Computed values

We ran r²SCAN+rVV10 on tetragonal ordered Tl2Te0.5Se2.5 (I4/m) and found that its D_calc is 8.14 g/cm³, its energy above the convex hull of competing phases is 36 meV atom⁻¹, its E_coh per atom is 2.80 eV per atom and its DOS at EF is 0.53 per eV per atom.
We ran r²SCAN on NaAgGe (Pnma) and found that its D_calc is 5.46 g/cm³, its energy above the convex hull of competing phases is 111 meV atom⁻¹, its E_coh per atom is 2.64 eV per atom and its DOS at EF is 0.28 per eV per atom.
When orthorhombic Sr2OI2 (Ibam) is calculated with r²SCAN, the D_calc is 4.60 g/cm³, the energy above the convex hull of competing phases is -18 meV atom⁻¹ and the E_coh per atom is 4.19 eV per atom.
When Ca2Ni21B6 (Fm-3m) is calculated with r²SCAN, the D_calc is 7.77 g/cm³, the energy above the convex hull of competing phases is 40 meV atom⁻¹, the E_coh per atom is 5.01 eV per atom and the DOS at EF is 0.60 per eV per atom.
When orthorhombic V4Ni2P3 (Amm2) is calculated with r²SCAN, the D_calc is 6.39 g/cm³, the energy above the convex hull of competing phases is 12 meV atom⁻¹, the E_coh per atom is 5.07 eV per atom and the DOS at EF is 0.45 per eV per atom.
When V2W5Mo5 (C2/m) is calculated with r²SCAN, the D_calc is 13.55 g/cm³, the energy above the convex hull of competing phases is 12 meV atom⁻¹, the E_coh per atom is 6.51 eV per atom and the DOS at EF is 0.44 per eV per atom.
We ran r²SCAN+rVV10 on rhombohedral Cs6BaBr8 (R-3) and found that its D_calc is 3.91 g/cm³, its energy above the convex hull of competing phases is 52 meV atom⁻¹ and its E_coh per atom is 3.36 eV per atom.
When orthorhombic Sc4As3Te (Cmmm) is calculated with PBEsol, the D_calc is 5.29 g/cm³, the energy above the convex hull of competing phases is 38 meV atom⁻¹ and the DOS at EF is 0.26 per eV per atom.
When rhombohedral ScIn3S6 (R3) is calculated with r²SCAN, the D_calc is 4.38 g/cm³, the energy above the convex hull of competing phases is 38 meV atom⁻¹ and the E_coh per atom is 3.98 eV per atom.
When orthorhombic Ni5Al3 (Cmmm) is calculated with r²SCAN, the D_calc is 6.85 g/cm³, the energy above the convex hull of competing phases is -4 meV atom⁻¹, the E_coh per atom is 4.81 eV per atom and the DOS at EF is 0.48 per eV per atom. When it is measured, the density is 6.7 g/cm³.
We ran r²SCAN+rVV10 on 2H-GaAs and found that its D_calc is 5.34 g/cm³, its energy above the convex hull of competing phases is 12 meV atom⁻¹ and its E_coh per atom is 3.48 eV per atom. In the lab, GaAs (cubic, F-43m) shows a density of 5.32 g/cm³ (298 K). In the lab, GaAs (zincblende, F-43m) shows a cohesive energy of 155 kcal/mol, or 3.36 eV per atom.
We ran r²SCAN+rVV10 on tetragonal Fe3Co (P4/mmm) and found that its D_calc is 8.29 g/cm³, its energy above the convex hull of competing phases is 5 meV atom⁻¹, its E_coh per atom is 5.07 eV per atom and its DOS at EF is 0.31 per eV per atom.
We ran r²SCAN on tetragonal ThRhSi3 (I4mm) and found that its D_calc is 7.93 g/cm³, its energy above the convex hull of competing phases is -15 meV atom⁻¹, its E_coh per atom is 5.91 eV per atom and its DOS at EF is 0.31 per eV per atom.
When monoclinic Y15ScMo16O48 (Cm) is calculated with r²SCAN+U, the D_calc is 6.20 g/cm³ and the energy above the convex hull of competing phases is 6 meV atom⁻¹.
We ran r²SCAN+rVV10 on monoclinic Sr3Si2As4 (C2/c) and found that its D_calc is 4.27 g/cm³, its energy above the convex hull of competing phases is -55 meV atom⁻¹ and its E_coh per atom is 4.09 eV per atom.
We ran r²SCAN on monoclinic Y2Ru2Si2C (C2/m) and found that its D_calc is 6.34 g/cm³, its energy above the convex hull of competing phases is -24 meV atom⁻¹, its E_coh per atom is 6.25 eV per atom and its DOS at EF is 0.43 per eV per atom.
When tetragonal PdGe (P4/nmm) is calculated with r²SCAN, the D_calc is 9.46 g/cm³, the energy above the convex hull of competing phases is 68 meV atom⁻¹, the E_coh per atom is 4.34 eV per atom and the DOS at EF is 0.21 per eV per atom.
When Rb3AuSn4 (Pmmn) is calculated with r²SCAN, the D_calc is 4.84 g/cm³, the energy above the convex hull of competing phases is -46 meV atom⁻¹ and the E_coh per atom is 2.71 eV per atom.
We ran r²SCAN on monoclinic Ag2ZnSiTe3S (Cm) and found that its D_calc is 5.49 g/cm³, its energy above the convex hull of competing phases is 77 meV atom⁻¹ and its E_coh per atom is 2.98 eV per atom.
When monoclinic Ba2W3O10 (C2/m) is calculated with r²SCAN+rVV10, the D_calc is 8.17 g/cm³, the energy above the convex hull of competing phases is 32 meV atom⁻¹, the E_coh per atom is 6.59 eV per atom and the DOS at EF is 0.05 per eV per atom.
When monoclinic Ag8In2Sn (C2/m) is calculated with r²SCAN, the D_calc is 9.76 g/cm³, the energy above the convex hull of competing phases is 33 meV atom⁻¹, the E_coh per atom is 2.82 eV per atom and the DOS at EF is 0.27 per eV per atom.
When perovskite LaRhO3 is calculated with r²SCAN, the D_calc is 7.68 g/cm³, the energy above the convex hull of competing phases is -70 meV atom⁻¹ and the E_coh per atom is 5.97 eV per atom. Measurements on it find a density of 7.866 g/cm³ (perovskite, from unit-cell volume).
We ran PBEsol on MgIrO4 (P21/c) and found that its D_calc is 7.23 g/cm³, its energy above the convex hull of competing phases is 61 meV atom⁻¹ and its DOS at EF is 0.50 per eV per atom.
When CaY (R-3m) is calculated with r²SCAN, the D_calc is 2.86 g/cm³, the energy above the convex hull of competing phases is 45 meV atom⁻¹, the E_coh per atom is 3.06 eV per atom and the DOS at EF is 0.85 per eV per atom.
We ran r²SCAN+rVV10 on triclinic Na6MgZr3Si2O8(PO4)4 (P1) and found that its D_calc is 3.23 g/cm³, its energy above the convex hull of competing phases is 37 meV atom⁻¹ and its E_coh per atom is 5.85 eV per atom.
When orthorhombic ZrPdAl (Amm2) is calculated with PBEsol, the D_calc is 7.38 g/cm³, the energy above the convex hull of competing phases is 66 meV atom⁻¹ and the DOS at EF is 0.90 per eV per atom.
We ran r²SCAN+rVV10 on tetragonal Zr2Pd (I4/mcm) and found that its D_calc is 8.01 g/cm³, its energy above the convex hull of competing phases is 14 meV atom⁻¹, its E_coh per atom is 5.94 eV per atom and its DOS at EF is 1.03 per eV per atom. When Zr2Pd (amorphous) is measured, the density is 7.85 g/cm³ (melt-spun metallic glass, nominal composition).
When A15 Ta3Sn is calculated with r²SCAN+rVV10, the D_calc is 14.96 g/cm³, the energy above the convex hull of competing phases is -9 meV atom⁻¹, the E_coh per atom is 7.23 eV per atom and the DOS at EF is 1.22 per eV per atom.
When rhombohedral AuIn7Nb8F48 (R-3) is calculated with r²SCAN, the D_calc is 3.68 g/cm³, the energy above the convex hull of competing phases is 66 meV atom⁻¹ and the E_coh per atom is 4.71 eV per atom.
We ran r²SCAN on orthorhombic LaMn6Ge6 (Cmmm) and found that its D_calc is 6.95 g/cm³, its energy above the convex hull of competing phases is 102 meV atom⁻¹, its E_coh per atom is 3.83 eV per atom and its DOS at EF is 0.35 per eV per atom.
When hexagonal NdCuAl (P-62m) is calculated with r²SCAN, the D_calc is 6.36 g/cm³, the energy above the convex hull of competing phases is -12 meV atom⁻¹ and the DOS at EF is 0.63 per eV per atom.
We ran r²SCAN on orthorhombic Y15Pt16AgP16 (Fmm2) and found that its D_calc is 9.24 g/cm³, its energy above the convex hull of competing phases is 18 meV atom⁻¹, its E_coh per atom is 5.80 eV per atom and its DOS at EF is 0.35 per eV per atom.